Simulation summary

At the RPBE on r²SCAN geometries level, Sc migration by the vacancy mechanism in Ti2CN (space group I41/amd) (an ordered alloy, on Ti's site, paired with a vacancy of Ti) (remark: the same calculation in r2SCAN missed its lab check; diffusion in real samples may be far faster) shows an activation energy of diffusion with equilibrium vacancies (against bulk Ti) of 9.41 eV.
According to r²SCAN+rVV10, Pca2₁ HfO$_{2}$ with Y on 6.25% and W on 3.12% of the cation sites (stress-free, one quasi-random Hf29Y2WO64 cell) has an effective coordination number of O of 3.3 and a mean bond length of O of 2.126 Å.
According to r²SCAN+rVV10 with HSE06 band edges, a substitutional Sc impurity at the Al site in ordered Ga$_{0.5}$Al$_{0.5}$Sb (space group No. 115) (an ordered alloy, in the growth that favours it most, with chemical potentials relative to the elements of -2.27 eV for Sc and -0.48 eV for Al) (remark: not checked against measurements) has a formation energy with Fermi level at valence band top (charge 0) of 1.62 eV, a formation energy with Fermi level at valence band top (charge -1) of 3.11 eV and a formation energy with Fermi level in mid gap of 1.62 eV.
At the rev-vdW-DF2 level, SiH$_{3}$CH$_{3}$ on nickel-terminated δ-Ni$_{2}$Si(100) (axes b < a < c) with a pre-existing CH$_{2}$CHCH$_{2}$ coverage of 2.9 per nm² (1.05 nm² cell) (remark: the layer rearranges into a higher form than its reference, and a lower one may exist) shows a shortest bond from adsorbate Si to surface Ni of 2.29 Å, a shortest bond from adsorbate H to surface Ni of 1.55 Å, a C-H bond length within the adsorbate of 1.10 Å, a C-Si bond length within the adsorbate of 1.89 Å and a longest Si-H bond length within the adsorbate of 1.81 Å.
According to r²SCAN+rVV10, TiSi$_{2}$(C54)(001), rearranged from the bare surface, at 0.6 adsorbed Br per nm² (1.57 nm² cell) (remark: a rebuilt layer, which a real surface needn't reach; from a provisional projection) has a mean ICOHP of the intact back bonds to Si, Ti before the modification (surface Ti bonded to 1 Br of the added atoms) of -1.90 eV and a mean ICOHP of the intact back bonds to Si, Ti after the modification (surface Ti bonded to 1 Br of the added atoms) of -1.89 eV.
At the r²SCAN molecular dynamics level, the recoil ejection of P from the surface of pristine (110) facet of InP (kick along the outward normal to the P atom, which has 3 P-In bonds to the surface and lies 0.01 Å below the highest atom, 1.47 nm² cell at 0 K, one trajectory after a recoil of 6.791 eV) shows a greatest force pulling the P back of 3.50 eV/Å, a rise of the P at the greatest force of 1.24 Å, an angle of its flight from the normal (as the P comes clear) of 39 degrees, a kinetic energy of its lateral motion (as the P comes clear) of 0.39 eV, a kinetic energy of the slab (as the P comes clear) of 0.43 eV and a largest displacement in the slab (as the P comes clear) of 0.49 Å.
According to r²SCAN+rVV10, P-doped 2H-MoTe$_{2}$ (P63/mmc) with 1% of Te sites substituted (2.6×10²⁰ cm⁻³) (bulk layered crystal, periodic array of neutral dopants, at the undoped r2SCAN+rVV10 lattice, site symmetry 3m) (remark: not checked against measurements) has a mean nearest-neighbor distance of P of 2.394 Å, a displacement of P from the lattice site of 0.46 Å, a magnetic moment per dopant of 0.98 μB and a mean nearest-neighbor distance of the replaced atom in the undoped host of 2.722 Å.
According to r²SCAN+rVV10, the band of the skeletal bend at N bonded to two C, Ru and Ti (the lower in wavenumber of 2 such; one mode per cell) at the reacting site after the step Ti(NMe2)4 → Ti(NMe2)3* + NMe2* on Ru(0001) with hcp-site O at one-quarter-monolayer coverage in a (2×2) arrangement (1.0 nm² cell) (remark: the product may have lower forms) has a share of the named motion in the band of 33 %.
At the rev-vdW-DF2 level, the reaction MoF5(g) + 17/4 SiH4(g) → MoSi2(s) + 1/4 SiF4(g) + 2 SiF2(g) + 17/2 H2(g) (remark: this method missed its lab check, putting depositions too far uphill) shows an electronic reaction energy of -4.67 eV, a reaction free energy with each gas at 1 bar (200 °C) of -7.83 eV, a reaction free energy with each gas at 1 bar (300 °C) of -8.42 eV and a reaction free energy with each gas at 1 bar (400 °C) of -9.02 eV.
At the rev-vdW-DF2//r²SCAN+rVV10 level, the etch step (*Si)GeCl3 + *Si-Cl → *Si-*Si + GeCl4(g), where the two that stay were already bonded before the step (GeCl4 leaving, with a neighbour's Cl; once the site has reacted with 2 HCl) on (2×1) Si$_{0.5}$Ge$_{0.5}$(100) with one chlorine atom chemisorbed on each atom of the surface dimers (at the Ge that starts bonded to Cl at 2.15, Cl at 2.16, Cl at 2.16 and Si at 2.45 Å, whose 2.45 Å bond breaks, 1.22 nm² cell) (remark: r2SCAN+rVV10 missed its lab check on desorption; includes the strain of a crowded layer; may include the relief of strain in an etched pit; one random arrangement of the alloy) shows a reaction energy (to the separated products) of 1.46 eV and a desorption energy of the gaseous product of 0.30 eV.
According to BEEF-vdW on rev-vdW-DF2 geometries, an ordered monolayer of the alkene C13H24 (Si-H* + R-CH=CH2 → Si-CH2CH2R*, R = undec-10-enyl) on Si(111):H (1 H per topmost Si) (5.21 molecules per nm², 2 per cell) (remark: this kind of calculation missed its lab check; such changes were mostly too negative) has a change in work function on coating (the step in the vacuum level, with no band bending) of -0.57 eV.
At the r²SCAN+rVV10 level, the band of the antisymmetric Sn-C stretch of CH3 bonded to Sn (2 modes per cell) at the reacting site before the step O-SnMe3* + H2O → O-SnMe2(OH)* + CH4 (earlier: SnMe4 binds at O-H and loses Me as CH4) on OH-terminated amorphous InGaZnO$_{4}$ (6.9 OH nm⁻²) (1.2 nm² cell) (remark: not checked against measurements; one small patch, and a learned potential made the glass) shows an infrared intensity (per cell, field normal to the surface) of 5.4 km/mol.
At the HSE06 level, C on B's site next to C on N's site in h-BN (space group P63/mmc) (at the measured lattice, charge -1, spin 1/2, about C2v symmetry, nucleus: B with 2 N at 1.46 to 1.47 Å and 1 C at 1.48 Å, 2.51 Å from the atom with the most spin, mean of 2 alike) shows a quadrupole coupling eQVzz/h of ¹¹B of 3.44 MHz, a field-gradient asymmetry η of 0.57, a net spin on the atom (in its Voronoi cell) of 0.070 electrons, a net s spin on the atom (in its PAW sphere) of 0.003 electrons and a net p spin on the atom (in its PAW sphere) of 0.036 electrons.
According to r²SCAN+rVV10, a SrRuO$_{3}$/t-PbTiO$_{3}$ (P4mm)/SrRuO$_{3}$ (001) junction with SrO-terminated electrodes at zero bias (short circuit) (17 cation planes thick, ending in TiO2, cubic perovskite SrRuO3 strained to fit the film, abrupt single-domain model, with Nb in place of all the outermost cations at its top interface, polarized away from the top interface, reached by spontaneous reversal from the opposite polarity) (remark: not checked against measurements; sensitive to the k-mesh; carriers spilled into the film in r2SCAN+rVV10, so barriers and fields reflect a pinned band edge, not the interface; electrons in the film probably pin an interface's barrier; sensitive to spin in the reference capacitor; a band edge is near the Fermi level in r2SCAN+rVV10, so carriers may spill into the film in the reference capacitor) has a shift of the top interface's electron barrier from the stoichiometric interface's (with the stoichiometric capacitor polarized the opposite way) of 0.30 eV.
At the r²SCAN level, a Hf substitutional in cubic diamond (C) (in its lowest form at each charge) shows a lowest principal value of the elastic dipole (positive if it expands the crystal) (charge -1, Fermi level at the valence band top) of 39.6 eV, a middle principal value of the elastic dipole (positive if it expands the crystal) (charge -1, Fermi level at the valence band top) of 50.7 eV and a highest principal value of the elastic dipole (positive if it expands the crystal) (charge -1, Fermi level at the valence band top) of 50.7 eV.
At the r²SCAN+rVV10 level, (0001)-oriented wurtzite-type Al$_{0.86}$Sc$_{0.14}$N between Ti(0001) electrodes at zero bias (8 cation planes thick, ordered alloy with zigzag chains of the rarer cation, hcp Ti strained to fit the film, single domain, at the interface that the polarization points toward) (remark: not checked against measurements; an interface reacted) shows an areal density of contacts from the film's Sc to the electrode's Ti of 11.5 per nm², a shortest length of contacts from the film's Sc to the electrode's Ti of 2.86 Å and a mean length of contacts from the film's Sc to the electrode's Ti of 3.51 Å.